First-principles data

cubic Ga4Si3P3N13 (P-43n, cubic) by fully quasi-harmonic phonons in HSE06 (with r²SCAN's k-mesh correction) => directionally averaged coefficient of linear thermal expansion at 300 K from HSE06 within the full quasiharmonic approximation 2.6 ppm/K